Simulation summary

Formula, Space group, Case, Functional, Remark, Result
ScPt9In4 intermetallic, #194, (0001) face, the study of adsorption in HSE06 (starting from r2SCAN's structures), -, adsorption energy E_ads of H at the HSE06 level -0.74 eV; adsorption energy E_ads of S at the HSE06 level -1.42 eV; HSE06 adsorption energy difference ΔE_H* − ΔE_S* 0.69 eV
LiCuAl2S4, I-4, -, DFT (r2SCAN), -, "energy of the next band above the CBM at the same k-point, relative to the CBM 0.32 eV; minimum VB1–VB2 splitting over states near the VBM 0.00 eV; hole effective mass in the lightest direction 5.01 m₀; highest hole effective mass in any crystal direction 8.91 m₀; abs(E_v↑ − E_v↓) 0.00 eV; separation ΔE between the top valence band and the next lower band at the hole band edge 0.08 eV"
Ba5Ga2 intermetallic, #72, (211) face, DFT (PBEsol), -, vacuum work function 2.13 eV
Sr3Zn2Sn2, Immm, -, DFT (r2SCAN), -, shear modulus 26 GPa; modulus of elasticity in tension 63 GPa
Ta2Mo3Ni7P11S2, P3m1, "(0001) surface, slab: large", RPBE, -, ΔE_ads(CH3) at the RPBE level 0.99 eV
scandium vanadium oxide (Sc2V2O7), #227, (311) face, DFT (r2SCAN), -, surface energy σ 1.03 J/m^2
V2WAu2C2, P63/mmc, -, DFT (r2SCAN), the magnetic order is undecided, largest local moment 0.35 Bohr magnetons; spontaneous magnetization 0.00 T; abs(P(E_F)) 0.00 %; min(E_non-FM) − E_FM -1 meV per magnetic atom
cesium nickel aluminum silicide (Cs2NiAl4Si2), #139, -, r2SCAN+rVV10, -, bulk modulus B_0 32 GPa